WC run on ordered Mg0.75Zn0.25Se0.5S0.5 in Cmm2, superlattice, 1/1 stacking finished: onset of strong absorption (10 per μm) = 3.455 eV, reflectance at 589 nm = 18.82 %, refractive index at 589 nm = 2.533, extinction coefficient at 589 nm = 0.001, refractive index at 193 nm = 2.205, extinction coefficient at 193 nm = 1.622
evGW@r²SCAN run on In3Ga3P4As2 in C222, superlattice, 2/2 stacking finished: calculated band gap = 1.50 eV
PET-OMat-S (machine-learned potential) run on Ta2Rh2Cu2Ni3Pt3 in R3m, 2 + 2 superlattice finished: volume = 14.2 Å³/atom
r2SCAN run on YBiIn2O6 in P-3m1, 1 + 1 superlattice finished: hole mass (harmonic mean over directions) = 1.742 m_e